We ran G₀W₀@r2SCAN on CrSbO4 (space group Cmmm) (start: r²SCAN) and found that its r2SCAN+G0W0 band gap is 2.67 eV, its smallest same-spin direct gap from G0W0 on top of r²SCAN is 2.78 eV, its exchange splitting of the conduction band minimum from G0W0 on top of r2SCAN is 0.00 eV and its energy separation between the spin-up and spin-down valence band maxima in single-shot GW starting from r2SCAN is 0.00 eV. We ran G₀W₀@r2SCAN on Ca2TaMoO6 (space group #11) (start: r²SCAN) and found that its r2SCAN+G0W0 band gap is 1.97 eV, its smallest same-spin direct gap from G0W0 on top of r²SCAN is 2.10 eV, its exchange splitting of the conduction band minimum from G0W0 on top of r2SCAN is 0.00 eV and its energy separation between the spin-up and spin-down valence band maxima in single-shot GW starting from r2SCAN is 0.00 eV.